Formula & Space group & Case & Theory & Result \\
\hline
α-NaFeO2-type SrHfN₂ & R3̄m, no. 166 & - & r2SCAN & D_calc 8.56 g/cm³; ΔE vs. competing phases 17 meV/atom; E_coh 6.03 eV per atom \\
clinopyroxene CaZnGe₂O₆ & C2/c, no. 15 & - & r2SCAN & D_calc 4.82 g/cm³; ΔE vs. competing phases 10 meV/atom; E_coh 4.99 eV per atom \\
MgTi₃N₄ & Cmmm, no. 65 & - & r2SCAN & D_calc 4.88 g/cm³; ΔE vs. competing phases -2 meV/atom; E_coh 6.13 eV per atom; D(EF) 0.31 per eV per atom \\
Ag2C3S3 & P-1 & - & r2SCAN & formation energy from the elements 0.12 eV per atom \\
Sc2Pt & Pnma & (101) surface & r2SCAN & work function φ 3.50 eV \\
Ba₃CaCr₄(PO₄)₈ & C2, no. 5 & - & r2SCAN+U & formation energy from the elements -2.66 eV per atom \\
Ca2PbSnTe4 & P4/mmm & - & r2SCAN+rVV10 & E_form of the lowest-energy stoichiometric antisite pair -0.01 eV \\
K₃OCl & Pnma, no. 62 & (010) surface plane & r2SCAN+rVV10 & surface energy γ 0.32 J/m² \\